GaAl3B2As6 (Cm) | WC | calculated E_gap 0.30 eV
CaCO(1 0 0) surface (I4mm), 3.6 Å thick layer | PBEsol | calculated E_gap 0.00 eV
NaBiSe2 (R3m), (11-20) surface, 7.4 Å film | PBEsol | calculated E_gap 1.47 eV
SnGeO4(0 1 0) surface (Cmmm), 9.8 Å thick layer | HSE06@PBE | calculated E_gap 2.44 eV
GaAl4P4As (R3m) | r2SCAN | calculated E_gap 1.74 eV
NaLiTa2O6 (R3) | HSE06 | calculated E_gap 4.81 eV
cadmium orthosilicate(0 1 0) surface (Pbam), 9.7 Å thick layer | r2SCAN | calculated E_gap 1.12 eV
SnGe2SeTe2(11-20) surface (P3m1), 8.4 Å thick layer | HSE06@PBE | calculated E_gap 1.14 eV
In2GaAlO6 (Cm) | PBE | calculated E_gap 1.74 eV
GeSnSiN4 (Pm) | HSE06@PBE | calculated E_gap 3.07 eV
W2CoNi (Pmmm) | PBEsol | calculated E_gap 0.00 eV
Pb5Se4Te (C2/m) | PBEsol | calculated E_gap 0.28 eV